At the r2SCAN+rVV10 level, Zn-doped polar orthorhombic Hf0.5Zr0.5O2 (Pca2₁) with Zn on 3.12% of cation sites and charge-compensating vacancies on 1.56% of O sites (fully relaxed at zero stress, one Zr16Hf15ZnO63 special quasirandom structure, uniform switching path that exchanges the polar and spacer layers) (remark: another path to the same state is lower) shows a volume per cation site (at the transition state) of 35.75 Å³ and a calculated band gap (at the transition state) of 4.00 eV. According to r2SCAN+rVV10, the reaction N-H* + MoO2Cl2 → N-MoO2Cl* + HCl at a full inhibitor layer of CF3C2H4SH (bound by CF3C2H4SH + NH2* → C3H4SF3* + NH3; 3.4 per nm²), less one molecule per cell, on amorphous Si3N4 with 4.3 NH2 and 4.3 NH per nm² (1.16 nm² cell) (remark: not checked against measurements; a lower path may exist; its edge-sharing tetrahedra may be unusually reactive; one patch of a glass that a learned potential made; the reference layer relaxed to a lower form; the slab has a lower form) has a transition-state energy (relative to the separated reactants) of 0.20 eV and an activation barrier (from the adsorbed state) of 1.04 eV. According to rev-vdW-DF2, H2 adsorbed on Rh(111) precovered with 11.9 O per nm² (1.01 nm² cell) has a shortest bond from adsorbate H to surface Rh of 1.78 Å and a H-H bond length within the adsorbate of 0.84 Å. According to DD-RSH-CAM, a tungsten interstitial defect (W(i)) in argutite (GeO2) (remark: this charge state isn't settled) has a distance from the W atom to its nearest neighbour, O (charge +3) of 1.87 Å and a distance from the W atom to its nearest neighbour, O (charge +2) of 1.93 Å. According to r2SCAN+rVV10, the HBr/α-Al2O3(0001) adsorption system (10.2 molecules nm⁻², initially clean surface) (1.37 nm^2 surface supercell) (remark: a rebuilt layer, which a real surface needn't reach; from a provisional projection) has a mean Br-Al ICOHP (added Br bonded to 1 Al) of -6.06 eV and a mean Br-Al bond order ICOBI (added Br bonded to 1 Al) of 0.81. According to r2SCAN+rVV10, wurtzite Al0.75Sc0.25N with Y on 16.7% of the cation sites ((0001) film at -3% biaxial strain, one quasi-random Al28Sc12Y8N48 cell) (remark: not checked against measurements) has a static permittivity perpendicular to c (at fixed strain) of 10.19 and a static permittivity along c (at fixed strain) of 12.67. At the harmonic transition-state theory on optB88-vdW//rev-vdW-DF2 level, the reaction Ru(dmbd)* → Ru* + dmbd* on Ru(0001) (dmbd: 2,3-dimethylbutadiene) (remark: the same calculation in rev-vdW-DF2 missed its lab check on barriers; DFT didn't follow the whole path) shows a log10 of the forward rate constant in s⁻¹ (200 °C) of 3.3, a log10 of the forward rate constant in s⁻¹ (300 °C) of 4.7, a log10 of the forward rate constant in s⁻¹ (400 °C) of 5.7 and a log10 of the backward rate constant in s⁻¹ (300 °C, per site at unit coverages) of 6.0. At the LAK ΔSCF on r2SCAN geometries level, an O atom (neighbours Zn at 1.96 Å (which has 4 O), In at 2.09 Å (6 O), In at 2.10 Å (6 O)) in amorphous multicomponent oxide with In, Ga and Zn cations in a mole ratio of 2:1:1 (defect-free quenched configuration #2) (remark: not checked against measurements; a learned potential made the glass) shows a core-level O 1s binding-energy shift (relative to its element's mean in the defect-free film) of -0.69 eV. According to DFT-LDA, wurtzite Al0.75Sc0.25N co-doped with Mg (2.08% of cation sites) and Si (2.08% of cation sites) (stress-free, Al34Sc12SiMgN48 SQS supercell, one configuration) has a longitudinal sound speed along c at open circuit of 9.12 km/s. At the r2SCAN meta-GGA level, an O atom (neighbours Ga at 1.84 Å (which has 4 O), Ga at 1.87 Å (2 O), Ga at 1.89 Å (4 O); 2.82 Å from the defect) at an O vacancy holding one H (charge 0; as H on metal; the missing O was bonded to 3 Ga; nearest metals Ga at 1.6 Å, Ga at 1.8 Å, Ga at 2.3 Å, Ga at 3.4 Å and Ga at 3.5 Å) in amorphous gallium-zinc oxide (5:1 Ga:Zn) (remark: a learned potential made the glass; this form is never the stable one in HSE06) shows a net s spin on the atom (in its PAW sphere) of 0.005 electrons and a net p spin on the atom (in its PAW sphere) of 0.030 electrons. At the LAK on r2SCAN geometries level, heavily antimony-doped 3C-SiC (F-43m, doping concentration 1.5×10²¹ cm⁻³, 3.12% C-site substitution) (neutral dopants on a regular lattice, r2SCAN cell of the dopant-free crystal, SOC off) (remark: the same calculation in HSE06 missed its lab check) shows a calculated change in the band gap on doping (between the host-like band edges) of -0.618 eV. According to TASK on r2SCAN geometries, 0.781 at.% Bi-substituted Si (Fd-3m, impurity density 3.9×10²⁰ cm⁻³) (neutral dopants on a regular lattice, r2SCAN cell of the dopant-free crystal, SOC off) (remark: not checked against measurements) has a Fermi level above the conduction band edge of 0.157 eV. At the ωB97M(2)//PBE0-D3(BJ) level, the gas-phase reaction SiH2Me2 + NH3 → SiHMe2(NH2) + H2 shows a reaction enthalpy at 298 K of -42.1 kJ/mol. According to RPBE//rev-vdW-DF2, the reaction SiClN(C(CH3)(NCH3))(CH3)* → Me-amd* + SiCl* on Sc/Si-terminated ScSi(010) (axes c < a < b) (Me-amd: N,N'-dimethylacetamidinate) (remark: the program warned about an electronic state; the barrier may be far too high, as the path may not begin at the reactant's lowest pose; no saddle was found on the path; further bonds break past the saddle) has an energy of the proposed path's top above the adsorbed reactant of 0.54 eV. At the PBEsol on rescaled r2SCAN geometries level, a free-standing (100) nanofilm (thickness 1.28 nm) of NiSi [Pnma, No. 62] ([010] transport at 300 K, 20 atomic layers, two Si-terminated surfaces with an as-cut outer Si–Ni interlayer distance of 0.87 Å) (remark: not checked against measurements) shows a ballistic conductance per width of 8.75 G₀/nm, a ballistic conductance per cross-sectional area of 0.531 ×10¹⁵ S/m², a ratio to the bulk's ballistic conductance per area of 0.920 and a ratio to the bulk's conductivity (at the same constant relaxation time) of 0.587. At the r2SCAN meta-GGA level, an O atom (bonded to 2 Ga and 1 Zn; 3.47 Å from the defect) at an O vacancy holding one H (charge +1; as H on metal; the missing O was bonded to 2 Ga and 1 Zn; nearest metals Ga at 1.8 Å, Zn at 2.2 Å, Ga at 2.8 Å, Ga at 3.1 Å and Ga at 3.3 Å) in amorphous gallium-zinc oxide (2:1 Ga:Zn) (remark: not checked against measurements; a learned potential made the glass; without the cell's charged background, about 0.2 eV higher per unit of positive charge; with the core hole its sign may differ) shows an initial-state O 1s binding-energy shift (relative to its element's mean in the defect-free film) of -0.35 eV and an initial-state O 1s binding-energy shift (relative to the same atom without the defect) of -0.36 eV.